Calculated properties

Q: What does r2SCAN on a learned potential's geometries give for an excess hydrogen atom in a-Cu₅₀Zr₅₀ (mean of the per-cell values) (remark: a learned potential made the glass; too high, as those sites weren't relaxed in DFT)?
A: The median energy of its other sites above the most stable is 0.64 eV.

Task: estimate the GGA-PBEsol result for a rutile TiO₂ supercell (8 formula units) with 1 Er and 1 Ta substituting for Ti atoms (energetically most favorable arrangement found, stress-free monoclinic cell (Cm)) (remark: not checked against measurements).
Answer: softest optical mode frequency at Γ (24 atoms per cell, LO-TO splitting not included) 19 cm-1 and frequency of the hardest optical Γ mode in the 24-atom cell with no LO-TO correction 831 cm-1

Task: estimate the PBEsol on r2SCAN+rVV10 geometries result for a free-standing (110) slab of cubic (Fm-3m) HfO₂ with 8 cation layers (nothing adsorbed on either face) (remark: not checked against measurements; the film left that phase as it relaxed, and what it became depends on the search).
Answer: surface excess energy per unit area relative to the parent crystal, averaged over both sides 1.254 J m-2, ΔE_tot w.r.t. the bulk P21/c phase 554.7 meV per cation and abs. face-to-face vacuum-level offset 0.00 eV

Task: estimate the DFT-LDA result for rutile TiO2 with 2 Al for Ti and 2 Ta for Ti in 8 formula units (lowest arrangement found, stress-free, space group Imma, the ideal rutile cell's axes a ≤ b, single domain at 0 K and fixed strain) (remark: the same calculation in r2SCAN+rVV10 missed its lab check; undoped rutile TiO2 comes out much too soft).
Answer: ⟨εs⟩ 66.5, εs along a 53.6, εb(0) 53.6 and static εr along c 92.4